First-principles data

At the DFT-PBEsol level, O6PbPdPt2 in Cmmm shows a minimum optical phonon frequency ω_min at the Γ point (imaginary modes negative) of 75.80 cm^-1.
At the r2SCAN+rVV10 level, HgMoO4 in I41/a shows a minimum optical phonon frequency ω_min at the Γ point (imaginary modes negative) of 75.98 cm^-1.
At the MACE-MPA-0 (machine-learned potential) level, Ba2LuO6W in P4/mmm shows a minimum optical phonon frequency ω_min at the Γ point (imaginary modes negative) of 69.71 cm^-1.
According to r2SCAN+D3(BJ), C4H10Br2CuN10 in P-1 (at 4 GPa) has a minimum optical phonon frequency ω_min at the Γ point (imaginary modes negative) of 71.20 cm^-1.
According to DFT-HSE06, Au2Ta in Immm has a minimum optical phonon frequency ω_min at the Γ point (imaginary modes negative) of 82.43 cm^-1.
According to DFT-PBEsol, S (sulfur) in P3121 has a minimum optical phonon frequency ω_min at the Γ point (imaginary modes negative) of 109.6 cm^-1.
According to PET-OMAD-S (machine-learned potential), Ga6O in R-3m has a minimum optical phonon frequency ω_min at the Γ point (imaginary modes negative) of 72.71 cm^-1.
At the MEAM (force field) level, NiV7 in I4/mmm shows a minimum optical phonon frequency ω_min at the Γ point (imaginary modes negative) of 146.9 cm^-1.
At the BEEF-vdW level, AlO3Ru in Pm-3m shows a minimum optical phonon frequency ω_min at the Γ point (imaginary modes negative) of -274.6 cm^-1, an index of refraction n for 193 nm light of 1.473 and a k at 193 nm of 2.061.
At the DFT-r2SCAN level, Li4Cu3 in I4/mmm shows a minimum optical phonon frequency ω_min at the Γ point (imaginary modes negative) of 29.30 cm^-1.
At the DFT-r2SCAN level, Al2CoLu in Cmcm shows a minimum optical phonon frequency ω_min at the Γ point (imaginary modes negative) of 93.81 cm^-1.
According to SevenNet-l3i5 (machine-learned potential), Br6GeK2 in I4/m has a minimum optical phonon frequency ω_min at the Γ point (imaginary modes negative) of 10.46 cm^-1.
At the PET-MAD-S 1.6 (machine-learned potential) level, Br2I2Na2Zn in P1 (remark: doubtful: it relaxed to a cell whose proportions differ from the given one's by over 8%) shows a minimum optical phonon frequency ω_min at the Γ point (imaginary modes negative) of 27.19 cm^-1.
At the SevenNet-0+D3(BJ) (machine-learned potential) level, HfGeO4 (hafnium germanate) in Cmmm shows a minimum optical phonon frequency ω_min at the Γ point (imaginary modes negative) of 129.3 cm^-1.
According to DFT-PBEsol, SrV2MoO8 in C2/m (remark: doubtful: it relaxed to a cell whose proportions differ from the given one's by over 8%) has a minimum optical phonon frequency ω_min at the Γ point (imaginary modes negative) of -55.80 cm^-1.
According to DFT-PBEsol, Pt2CuAl4 in I4/mmm has a minimum optical phonon frequency ω_min at the Γ point (imaginary modes negative) of 59.56 cm^-1.
At the DFT-PBEsol level, KLaO6Zr2 in P4/mmm shows a minimum optical phonon frequency ω_min at the Γ point (imaginary modes negative) of -79.86 cm^-1.
According to r2SCAN+D3(BJ), C26H18Se2 in P-1 (under an applied pressure of 0.5 GPa) has a minimum optical phonon frequency ω_min at the Γ point (imaginary modes negative) of 31.26 cm^-1.
At the rVV10 level, C14N2H6SeS in P1 (at 6 GPa) (remark: doubtful: the cell isn't fully relaxed) shows a minimum optical phonon frequency ω_min at the Γ point (imaginary modes negative) of 64.30 cm^-1.
At the PET-OMat-S (machine-learned potential) level, Cr2FeO8Sr in P-3m1 shows a minimum optical phonon frequency ω_min at the Γ point (imaginary modes negative) of -28.84 cm^-1.
At the DFT-PBEsol level, AgCl6CoRb2 in P-3m1 shows a minimum optical phonon frequency ω_min at the Γ point (imaginary modes negative) of 45.55 cm^-1.
According to DFT-HSE06, CuNi2PtRu4 in P4mm has a minimum optical phonon frequency ω_min at the Γ point (imaginary modes negative) of 71.14 cm^-1.
At the PET-OMat-S (machine-learned potential) level, Co2PdSi3Ti3 in Cm shows a minimum optical phonon frequency ω_min at the Γ point (imaginary modes negative) of 94.53 cm^-1.
At the DFT-PBEsol level, CdMn2O4 (cadmium manganite) in Imma shows a minimum optical phonon frequency ω_min at the Γ point (imaginary modes negative) of 65.32 cm^-1.